Computed values

Formula & System & Method & Remark & Ir 4f7/2 BE (vs. E_F, one-point calibration to experiment) [eV] & Ir 4f7/2 chemical shift referenced to the substrate's own Ir 4f7/2 line [eV] \\
\hline
Ir(111), with a quarter layer of O in fcc hollows (2×2) & Ir atom (bonded to 9 C) of intact adsorbed (1,5-cyclooctadiene)(ethylcyclopentadienyl)iridium, coverage 0.98 per nm² & PBEsol ΔSCF on r2SCAN+rVV10 geometries & its lab check passed, but had no case like this; less sure for a transition metal in a compound & 61.46 & 0.65 \\